{"formula": "rhombohedral Co4 Ge1 Si3", "sg": "R3", "xc": "PBEsol", "lattice parameter along the a axis [Å]": 6.249, "c-axis length [Å]": 7.704}
{"formula": "rhombohedral Cd1 Mg2 O4 Zn1", "sg": "R-3m", "xc": "PBEsol", "lattice parameter along the a axis [Å]": 3.073, "c-axis length [Å]": 30.38, "calculated density [g/cc]": 5.823, "mean nearest-neighbour (NN) spacing [Å]": 2.150, "shortest interatomic distance [Å]": 2.115}
{"formula": "tetragonal In1 N3 Sc2", "sg": "I4/mmm", "case": "substitutional Si on the N site (Si_N) (next to 4 In and 2 Sc), 1-in-15 replacement", "xc": "PBE", "lattice parameter along the a axis [Å]": 3.283, "c-axis length [Å]": 14.22, "average bond length at the dopant site (6 nearest neighbors) [Å]": 2.520, "relative variation of the volume per atom [%]": 5.848}
{"formula": "HfGeO4", "sg": "I41/a", "experimental value": "a = 4.849 Å (scheelite, X-ray diffraction)", "xc": "PBE", "lattice parameter along the a axis [Å]": 4.889, "c-axis length [Å]": 10.59}
{"formula": "L12 AlCu3", "sg": "Pm-3m", "xc": "PBE", "lattice parameter along the a axis [Å]": 3.698, "calculated density [g/cc]": 7.144, "mean nearest-neighbour (NN) spacing [Å]": 2.615, "shortest interatomic distance [Å]": 2.615}
{"formula": "hexagonal Cl3 Zr1", "sg": "P6_3/mcm", "case": "substitutional Hf on the Zr site (Hf_Zr), 25% Hf doping, +1.6% biaxial strain in the (0001) plane", "xc": "rev-vdW-DF2", "lattice parameter along the a axis [Å]": 6.468, "c-axis length [Å]": 5.990, "average bond length at the dopant site (6 nearest neighbors) [Å]": 2.510, "relative variation of the volume per atom [%]": -0.520}
{"formula": "monoclinic Ge1 Mg1 O3", "sg": "C2/m", "experimental value": "Ge1 Mg1 O3 (ilmenite, R-3): density 4.97 g/cm³", "xc": "PBE", "lattice parameter along the a axis [Å]": 12.11, "b-axis length [Å]": 3.031, "c-axis length [Å]": 6.182, "calculated density [g/cc]": 4.412, "mean nearest-neighbour (NN) spacing [Å]": 1.876, "cell angle beta (conventional cell) [deg]": 106.0}
{"formula": "monoclinic Cd3 Cu2 O8 Sn3", "sg": "C2", "xc": "r²SCAN", "lattice parameter along the a axis [Å]": 7.903, "b-axis length [Å]": 8.139, "c-axis length [Å]": 7.300}